Calculated properties

At the PW6B95-D3(BJ)//ωB97X-D3(BJ) level, the bimolecular gas-phase O-transfer step from RhCl(PF3) + N2O to RhOCl(PF3) + N2 (remark: the same calculation in ωB97M-V missed its lab check on activation energies) shows a ΔH‡(298 K) relative to separated reactants on the triplet surface of 69.8 kJ/mol.

At the r²SCAN ΔSCF on r²SCAN+rVV10 geometries level, an O atom (in Cl3H2HfO3Ti; bonded to Ti and Hf) of the adsorbed product of the step Hf-O-H* + TiCl4 → Hf-O-TiCl3* + HCl (earlier: HfCl4 binds at O-H and loses Cl as HCl, then H2O replaces the grafted group's Cl with OH, releasing HCl (three times)) on α-cristobalite SiO2(101) with 4.9 single silanols per nm² (coverage 0.61 per nm²) (remark: its lab check passed, but had no case like this; the product may have lower forms) shows an O 1s binding energy (referenced to the vacuum level of the adsorbate-free surface, calibrated to one measured line) of 536.56 eV, an oxygen 1s core-electron binding energy shift (ΔCEBE) from the same level in the substrate of -1.41 eV, an O 1s CLS in the initial-state approximation, relative to the substrate peak of -0.05 eV and a final-state component of the O 1s CLS (referenced to the substrate line) of -1.36 eV.

According to LAK + Boltzmann transport with a constant mean free path, the lanthanum indium silicide La2InSi2 in No. 55 (r2SCAN-relaxed structure, c < a < b) (remark: the same calculation in r2SCAN missed its lab check; a component's sign depends on the scattering that is assumed; so anisotropic that a polycrystal's value can lie far from the mean) has a 295 K ordinary Hall coeff. (low field, B along a, − for electrons, + for holes) of 1.76 ×10⁻¹⁰ m³/C, an ordinary R_H at 295 K (H ∥ b, low-field limit, negative if electron-like) of 3.09 ×10⁻¹⁰ m³/C, an ordinary Hall resistivity per unit field ρ_H/B at 295 K for weak B along c (negative for electron-like conduction) of 29.6 ×10⁻¹⁰ m³/C and an ordinary R_H at 295 K (low-field limit, directional average, negative if electron-like) of 11.5 ×10⁻¹⁰ m³/C.

At the r2SCAN level, a complex of one oxygen vacancy and added NH near the boundary between an amorphous SiO2 film and the underlying amorphous InGaZnO4 (atomistic model 2) (3.2 Å deep in a-InGaZnO4, measured from interface 1) (remark: one site in one model; the passivant doesn't stay bonded at the defect; not checked against measurements) shows a NH-radical binding energy (bound if >0), q = 0 before and after binding of 5.32 eV and a binding energy relative to an isolated NH radical (positive if bound) with the Fermi level at the conduction band minimum of amorphous InGaZnO4 of 5.32 eV.

At the optB88-vdW on rev-vdW-DF2 geometries level, an ordered monolayer of the carboxylic acid C19H38O2 (R-COOH → RCOO* + H*, R = octadecyl, H* on a surface anion) on bare (111) surface of Cu2O (molecules packed at 4.84 per nm², 3 to a cell) (remark: not checked against measurements; a non-stoichiometric surface may be more stable; not every molecule is bonded to the surface; protons moved, so the layer isn't quite the equation's product; includes a rearrangement of the surface) shows a per-molecule reaction energy ΔE_r (from the uncoated surface and gaseous reactant, ΔE_r < 0 favorable) of -3.49 eV.

According to HSE06 on r²SCAN+rVV10 geometries, a slab model of the orthorhombic Pca21 HfO2 (101) surface (free-standing, 6 cation layers) (c-axis polarization, per 36 Å² cell: 1 extra F⁻ on the positive side, 1 F in place of O on the negative side) (remark: not checked against measurements) has a surface formation energy (mean of both faces, relative to the crystal and free HF and H2O at 0 K) of 1.0 J/m2, an E_form referenced to monoclinic P21/c bulk and free molecular HF and H2O at 0 K of 447.9 meV per cation, a total energy of the corresponding bulk phase relative to the bulk m-phase (P21/c) of 72.4 meV per cation, a surface charge-pair formation energy E_f with respect to the clean film (per pair, HF in, H2O out, favorable if negative) of -4.243 eV, a ΔE_vac (P+ surface minus P− surface) of -0.38 eV and a change in ionization potential relative to the bare film (from the bulk VBM, averaged over both surfaces) of 0.84 eV.

According to optB88-vdW//r²SCAN+rVV10, the reaction [C4H9S]* + HfCl4 → Cl* + [C4H9S]HfCl3 at a full inhibitor layer of butanethiol (bound by BuSH → C4H9S* + ½ H2; 6.1 per nm²), less one molecule per cell, on clean copper (111) surface (supercell area of 1.48 nm²) (remark: not checked against measurements; the separated products may be too high) has an overall energy change of reaction from isolated reactants to isolated products of 0.85 eV.

According to ωB97M(2)//PBE0-D3(BJ), the gas-phase reaction Ti(NiPr2)4 → Ti(NHiPr)(NiPr2)3 + propene (remark: not checked against measurements) has a Δ‡H at 298 K (one step) of 285.0 kJ/mol.

According to r²SCAN+rVV10//rev-vdW-DF2, the elementary step Ru(CO)2* + * → Ru(CO)* + CO* on Ru(10-15) (remark: this method puts whole depositions too far uphill) has a ΔE of reaction with adsorbates at infinite separation of -0.30 eV.

At the CCSD(T)//PBE0-D3(BJ) level, the gas-phase reaction Pt(mmp)2 → Pt(mmp) + mmp (mmp: 1-methoxy-2-methyl-2-propoxo) (remark: not checked against measurements) shows a BDE at 298 K of 434.0 kJ/mol.

According to rev-vdW-DF2, CH3CH2CH2 on Rh(111) has a net charge of the adsorbed species by Bader analysis of -0.10 e, an adsorbate-induced work function change, one adsorbate per 1.01 nm² of -0.69 eV and a highest harmonic wavenumber of the adsorbate of 3015 1/cm.

According to harmonic transition-state theory on rev-vdW-DF2, the bond-breaking step Si2H6* → SiH3SiH2* + H* on fluorine-precovered molybdenum (110), 10.7 F nm⁻² (A = 1.12 nm²) (remark: this method missed its lab check on clean surfaces' barriers; the layer has a lower arrangement that the search missed; any barrier to entering the layer is left out) has a log10 of the unblocked reaction probability per gas-surface encounter at 300 °C (no blocking by the layer) of -0.1.

According to ωB97M-V//ωB97X-D3(BJ), gaseous SnMeI2 (name: diiodo(methyl)tin) has a Sn 5p weight in the excess-electron MO of the relaxed anion of 32 %, an I 5p weight in the excess-electron MO of the relaxed anion of 28 %, a Sn 5s weight in the excess-electron MO of the relaxed anion of 22 %, a C 2p weight in the excess-electron MO of the relaxed anion of 12 % and an rms radius of the added electron's orbital at the anion equilibrium geometry of 2.4 Å.

At the transition-state theory on r²SCAN+rVV10 level, the reaction N-H* + PH2(tBu) → N-PH(tBu)* + H2 (PH2(tBu) = (tert-butyl)phosphine) on amorphous Si2N2O functionalized with NH2 at 1.7/nm², OH at 3.4/nm² and NH at 3.4/nm² (in-plane cell area 1.18 nm², pressure of the gas 10 Pa) (remark: this method missed its lab check on sticking probabilities; its edge-sharing tetrahedra may be unusually reactive; one patch of a glass that a learned potential made; the slab has a lower form; with estimated vibrations) shows a log₁₀ of the net reaction rate per surface site (s⁻¹) at 150 °C, side reactions ignored of -22.3, a log₁₀ of the net reaction rate per surface site (s⁻¹) at 250 °C, side reactions ignored of -18.2, a log₁₀ of the net reaction rate per surface site (s⁻¹) at 350 °C, side reactions ignored of -15.3 and a log₁₀ of the net reaction rate per surface site (s⁻¹) at 450 °C, side reactions ignored of -13.3.

According to harmonic transition-state theory on rev-vdW-DF2, CoH(PF2)(PF3)(ads) → CoH(PF3)(ads) + PF2(ads) on mixed-terminated (Al/Co) CoAl(110) (remark: this method missed its lab check on barriers; a ligand is bound by another atom than usual; the program warned about an electronic state) has a log10(k_rev/s⁻¹) at 300 °C, per site at unit coverages of 6.9.

At the r²SCAN+rVV10//rev-vdW-DF2 level, SiH3 on Si-terminated CoSi2(111) (remark: the same calculation in rev-vdW-DF2 missed its lab check) shows an E_f (vs. SiH4(g), H2(g)) of -1.02 eV.